Simulation summary

r2SCAN run on SrMgSn (Pnma), (100) facet, 8.1 Å film finished: ionization energy = 4.1 eV
TM run on NaBH3 (P-1), (010) facet, 12.7 Å film finished: ionization energy = 4.8 eV
r²SCAN+D3(BJ) run on Hf2ZrSe6 (C2/m), sheet, 2 layers finished: ionization energy = 5.9 eV
rev-vdW-DF2 run on Hf2ZrTi2S10 (C2/m), 2D slab, 2 layers finished: ionization energy = 6.3 eV
SCAN run on KHBr2 (I4/mcm), (100) facet, 14.5 Å film finished: ionization energy = 7.0 eV
HSE06 run on MgLa2MnO6 (R-3), (11-20) facet, 5.5 Å film finished: ionization energy = 6.9 eV
r2SCAN run on MgCd4Se2Te3 (Cm), (010) facet, 4.5 Å film finished: ionization energy = 5.9 eV
optB86b-vdW run on defect wurtzite HC2N3, (110) facet, 7.7 Å film finished: ionization energy = 6.7 eV
HSE06 run on CoAsS (cobalt arsenide sulfide) (Pca21), (010) facet, 5.5 Å film finished: ionization energy = 5.6 eV
HSE06 run on LiPoO2Br (P21/m), (010) facet, 6.1 Å film finished: ionization energy = 6.9 eV
WC run on Ag2S3 (Fdd2), (100) facet, 9.0 Å film finished: ionization energy = 5.5 eV
MS1 run on Mg2Pb2Se3Te (P1), (010) facet, 4.2 Å film finished: ionization energy = 5.3 eV
PBEsol run on NaSnF2Br (P21/m), (010) facet, 4.0 Å film finished: ionization energy = 6.0 eV
r²SCAN+D3(BJ) run on LiO2Cl (P42/ncm), 2D slab, 1 layer finished: ionization energy = 5.4 eV
r²SCAN+rVV10 run on orthorhombic silicon diphosphide (Pnma), 2D slab, 2 layers finished: ionization energy = 5.8 eV
HSEsol run on LuVO3 perovskite, (100) facet, 11.1 Å film (remark: doubtful: this k-mesh is coarse for a metal) finished: ionization energy = 4.9 eV
HSE06 run on LiCaAs, slab cut parallel to the (001) plane, about 8 Å thick, with Ba for the outermost Ca finished: ionization energy = 1.9 eV
HSE06 run on Cu2InAlTe4 (I-4), (100) facet, 9.1 Å film finished: ionization energy = 5.2 eV
EV93 run on MgZrO3 (magnesium zirconium trioxide) (R-3), (0001) facet, 9.4 Å film finished: ionization energy = 5.1 eV
N12-SX run on SrO (P63/mmc), (10-11) surface, 14.9 Å film finished: ionization energy = 5.1 eV
HLE17 run on AlB2PAs2 (Imm2), (100) surface, 8.8 Å film finished: ionization energy = 6.6 eV
HISS run on Mg3Se2Te (Cc), (010) facet, 19.4 Å film finished: ionization energy = 6.9 eV
r²SCAN+D4 run on InAl3P4 (Cm), (010) facet, 5.9 Å film finished: ionization energy = 5.9 eV
r2SCAN run on WMoAl2N4 (P3m1), (11-20) facet, 4.5 Å film finished: ionization energy = 3.5 eV